DFT results

Calculations on the reaction [C2H3O2]* + Ru(PhEt)(Et-chd) → [C2H3O2]Ru(PhEt)* + Et-chd (Ru(PhEt)(Et-chd) = (1-ethyl-1,4-cyclohexadiene)(ethylbenzene)ruthenium) at a full inhibitor layer of acetic acid (bound by AcOH → C2H3O2* + ½ H2; 7.6 per nm²) on clean (0001) facet of Ru (1.57 nm² supercell) with r²SCAN+rVV10 (remark: not checked against measurements) yield a reaction energy from the separated reactants to the separated products of 2.02 eV.
Calculations on the reaction CH3CHCH3* → CH3CCH3* + H* on Al-terminated γ-TiAl(110) with rev-vdW-DF2 (remark: not checked against measurements) yield a reaction energy with each species adsorbed separately of 0.12 eV.
Calculations on the reaction O-H* + Ta(NMe2)5 → O-Ta(NMe2)4* + HNMe2 (Ta(NMe2)5 = pentakis(dimethylamido)tantalum) on amorphous SiO2 with 4.1×10¹⁴ OH/cm² (1.45 nm² supercell) with ωB97M-V//r²SCAN+rVV10 (remark: not checked against measurements; one patch of a glass that a learned potential made; the slab has a lower form) yield a reaction energy before product desorption, relative to the separated reactants of -2.03 eV, a reaction energy from the separated reactants to the separated products of -1.64 eV and an energy of desorption of the volatile product of 0.39 eV.
With optB88-vdW//rev-vdW-DF2, we obtain for the reaction C6H6* → cyclo[CCHCHCHCHCH]* + H* on Rh(211) (remark: not checked against measurements) a reaction energy with each species adsorbed separately of 0.37 eV.
Calculations on the reaction CH3C(CH2)NCCH3* → CH3CNC(CH2)CH2* + H* on Al-terminated θ-CuAl2(001) with optB88-vdW//rev-vdW-DF2 (remark: not checked against measurements) yield a reaction energy with each species adsorbed separately of 0.14 eV.
Calculations on the reaction cyclo[CH(SiCl3)CHCHCHCH]* → (Cp)* + SiCl3* on Si-terminated CoSi2(111) with RPBE//rev-vdW-DF2 (remark: not checked against measurements) yield a reaction energy with each species adsorbed separately of -0.25 eV.
Calculations on the reaction Ta((CH3)3CN)(NH)* → Ta(NH)* + (CH3)3CN* on N-terminated ε-TaN(10-11) with optB88-vdW//rev-vdW-DF2 (remark: this method puts whole depositions too far uphill) yield a reaction energy with each species adsorbed separately of -0.10 eV.
Calculations on SiF3* → SiF2* + F* on Mo(110) with RPBE//rev-vdW-DF2 (remark: not checked against measurements) yield a reaction energy with each species adsorbed separately of 0.32 eV.
With rev-vdW-DF2, we obtain for Ir(CH2CHCH2)(CO)* → Ir(CO)* + CH2CHCH2* on Ir(211) (remark: this method puts whole depositions too far uphill) a reaction energy with each species adsorbed separately of -0.40 eV.
Calculations on surface decomposition of SiHI3* to SiI3* + H* on the Si termination of NbSi2(10-12) with r²SCAN+rVV10//rev-vdW-DF2 (remark: not checked against measurements; an adsorbate has partly split) yield a reaction energy with each species adsorbed separately of -0.30 eV.
Calculations on SiHCH3(ads) → SiCH3(ads) + H(ads) on Ni-terminated δ-Ni2Si(100) (axes b < a < c) with r²SCAN+rVV10//rev-vdW-DF2 (remark: not checked against measurements) yield a reaction energy with each species adsorbed separately of 0.06 eV.
With r²SCAN+rVV10, we obtain for the etch step *In + *OH + HBr(g) → *In-Br + H2O(g) (HBr turning OH into H2O, with its Br going to In; once the site has reacted with 1 HBr) on amorphous InGaZnO4 with an unpassivated surface (1.16 nm² surface cell) (remark: not checked against measurements; one patch of a glass that a learned potential made; other bonds change too; the reference surface relaxed to a lower form) a reaction energy from the separated reactants to the separated products of -0.31 eV, a ΔE_rxn (separated reactants → adsorbed products, before desorption) of -1.62 eV and an E_des(product) of 1.31 eV.
Calculations on the reaction Ni(dmap)2* → Ni(dmap)* + dmap* on Al/Ni-terminated NiAl(110) (dmap: 1-dimethylamino-2-propoxide) with rev-vdW-DF2 (remark: this method puts whole depositions too far uphill) yield a reaction energy with each species adsorbed separately of -1.38 eV.
Calculations on the conversion of adsorbed ScI3 and adsorbed AlCl2 into adsorbed AlCl2I and adsorbed ScI2 on Al/Sc-terminated Al3Sc(111) with RPBE//rev-vdW-DF2 (remark: this method puts whole depositions too far uphill) yield a reaction energy with each species adsorbed separately of 0.77 eV.
With RPBE//rev-vdW-DF2, we obtain for the conversion of adsorbed Al(C2H5)2 and adsorbed RhCl(PF3)2 into adsorbed Al(C2H5)2Cl and adsorbed Rh(PF3)2 on Al/Rh-terminated RhAl(110) (remark: this method puts whole depositions too far uphill) a reaction energy with each species adsorbed separately of -0.93 eV.
Calculations on the reaction Hf(NO3)4 → HfN4O12* (with its ring open) at a full inhibitor layer of butanethiol (bound by BuSH → C4H9* + S* + ½ H2; 2.7 per nm²), less one molecule per cell, on clean (110) facet of W (1.48 nm² supercell) with rev-vdW-DF2//r²SCAN+rVV10 (remark: not checked against measurements) yield a reaction energy before product desorption, relative to the separated reactants of -5.61 eV.